Calculated properties

formula  system  functional  lowest Wiberg bond order from Hf to the ligand's sulfuryl O  highest Wiberg bond order from Hf to the ligand's sulfuryl O  smallest Hf–O(water) Wiberg bond index (WBI)  largest Wiberg index between hafnium and any aqua ligand
aqueous [Hf(SO4)2(H2O)4]  dodecahedral, singlet, ligand bound by 4 sulfuryl O; ligand, in any protonation state: sulfate  ωB97M-V/SMD//B3LYP-D4 with no outer waters  0.46  0.52  0.37  0.42